reaction NO* → N* + O* on Ni/Si-terminated NiSi(010) (axes b < a < c) by r2SCAN+rVV10//rev-vdW-DF2 (remark: the same calculation in rev-vdW-DF2 missed its lab check) → activation energy from the adsorbed reactant 0.24 eV
*CHCHC → *CCHC + *H on Rh(111) predosed with oxygen to 7.9 atoms nm⁻², simulation cell of 1.01 nm² in the surface plane by rev-vdW-DF2 (remark: not checked against measurements; the layer rearranges into a higher form than its reference, and a lower one may exist; the search may have missed a lower arrangement of the layer) → ΔE_rxn (species adsorbed separately) 0.63 eV